Calculated properties

Li2CuGaF6 (space group #58) by r2SCAN+D4 → bulk modulus 70 GPa